Formula & Symmetry & Case & Method & Result \\
\hline
Al3AsBP3 & Pmm2 & +1.5% biaxial strain in the (001) plane, other dimensions held & mBEEF & strain energy per atom 5.342 meV per atom; average in-plane stress (tensile positive) 3.078 GPa \\
SSe2TeZn4 & I-42m & -1% uniaxial strain along [001] & DFT-LDA & strain energy per atom 0.453 meV per atom; uniaxial stress (tension positive) -0.524 GPa \\
Al4AsP3 & R3m & -0.5% biaxial strain in the (0001) plane & OFR2 & strain energy per atom 0.697 meV per atom; average in-plane stress (tensile positive) -0.939 GPa \\
Cd4S3Se & I4/mmm & +2% uniaxial strain along [100], other dimensions held & MACE-MPA-0 (machine-learned potential) & strain energy per atom 2.763 meV per atom; uniaxial stress (tension positive) 1.963 GPa \\
Hf2S6Ti & P-3m1 & +1% biaxial strain in the (0001) plane & r²SCAN+D3(BJ) & strain energy per atom 2.313 meV per atom; average in-plane stress (tensile positive) 1.710 GPa \\
CdO5Zn4 & R3m & +3% biaxial strain in the (0001) plane & DFT (PBEsol) & strain energy per atom 13.54 meV per atom; average in-plane stress (tensile positive) 5.663 GPa \\
GaN4Sc3 & Cmmm & -1% biaxial strain in the (010) plane & r2SCAN meta-GGA & strain energy per atom 2.900 meV per atom; average in-plane stress (tensile positive) -4.214 GPa \\
AlN2Sc & C2/m & +1% uniaxial strain along [100] & TM & strain energy per atom 1.252 meV per atom; uniaxial stress (tension positive) 4.424 GPa \\
Ag2K2S4Th & C2/m & -0.8% uniaxial strain along [100] & SevenNet-0 (machine-learned potential) & strain energy per atom 0.270 meV per atom; uniaxial stress (tension positive) -0.418 GPa \\
BaCaCs2Se4Zn & Cm & +2% biaxial strain in the (010) plane & DFT (PBEsol) & strain energy per atom 2.432 meV per atom; average in-plane stress (tensile positive) 0.536 GPa \\
BP & P-6m2 & -3% uniaxial strain along [1-100] & rVV10 & strain energy per atom 17.61 meV per atom; uniaxial stress (tension positive) -11.39 GPa \\
CIrV2 & R3m & +0.5% uniaxial strain along [11-20] & PET-OMat-S (machine-learned potential) & strain energy per atom 0.377 meV per atom; uniaxial stress (tension positive) 1.962 GPa \\
Ga5P3Sb2 & R3m & +0.8% uniaxial strain along [11-20] & DFT (PBEsol) & strain energy per atom 0.445 meV per atom; uniaxial stress (tension positive) 0.773 GPa \\
GeNbTa & Fmmm & +1% uniaxial strain along [001] & SevenNet-0 (machine-learned potential) & strain energy per atom 0.484 meV per atom; uniaxial stress (tension positive) 0.879 GPa \\
Pt3Si3Ti2Zr & P3m1 & +2% biaxial strain in the (0001) plane & r2SCAN meta-GGA & strain energy per atom 13.48 meV per atom; average in-plane stress (tensile positive) 6.008 GPa \\
In5P4Sb & Cm & +1% uniaxial strain along [100] & Hartree-Fock & strain energy per atom 1.046 meV per atom; uniaxial stress (tension positive) 1.187 GPa \\